DFT results

W6PtAl [No. 200] / HSE / lowest ω_opt(Γ) (< 0 if imaginary): 109.8 cm⁻¹
C40 vanadium disilicide [No. 180], +1% equibiaxial strain in (11-20) / GGA-PBEsol / lowest ω_opt(Γ) (< 0 if imaginary): 156.4 cm⁻¹
CsAlF4 (caesium tetrafluoroaluminate) [No. 123] / HSE / lowest ω_opt(Γ) (< 0 if imaginary): 78.88 cm⁻¹
MgZnAl [No. 216] / HSE / lowest ω_opt(Γ) (< 0 if imaginary): 215.4 cm⁻¹
GeTe2 (germanium ditelluride) [No. 164], in the PtTe2 lattice / GGA-PBEsol / lowest ω_opt(Γ) (< 0 if imaginary): 133.8 cm⁻¹
ordered Cu3Sn0.5Ge0.5 [No. 187] / GGA-PBEsol / lowest ω_opt(Γ) (< 0 if imaginary): 90.09 cm⁻¹ / phonon contribution to the basal-plane electrical resistivity at 300 K: 8.744 μΩ-cm / phonon-limited electrical resistivity ρ_c at 300 K: 7.048 μΩ-cm / electron-phonon coupling strength λ: 0.305 / 300 K electron mean free path: 12.63 nm
hexagonal dilithium peroxide [No. 194], +1.6% equibiaxial strain in (10-10) / GGA-PBEsol / lowest ω_opt(Γ) (< 0 if imaginary): 114.9 cm⁻¹
Sc2GeSe [R-3m], +1.12% shear strain between [0001] and [1-100] / GGA-PBEsol / lowest ω_opt(Γ) (< 0 if imaginary): 152.1 cm⁻¹